crystal & case & functional & shortest Mn-Ni distance from the solute [Å] & shortest Mn-Al distance from the solute [Å] & Bader charge of the Mn solute [e] & Hirshfeld magnetic moment of the Mn solute [μB] & Voronoi volume of the Mn solute [Å³] \\
\hline
Mn substituting for Al at the Σ3 (111)[1-10] symmetric tilt grain boundary in CsCl-type NiAl & most stable site, one solute atom per 0.57 nm² & r2SCAN & 2.62 & 2.90 & 0.67 & 3.87 & 14.1 \\